Calculated properties

| Compound | Symmetry | System | Functional | Average screening contribution to the Ti 2p3/2 shift [eV] |
|---|---|---|---|---|
| Ti2SeS3 | P-3m1 | element: Ti | r2SCAN | 0.19 |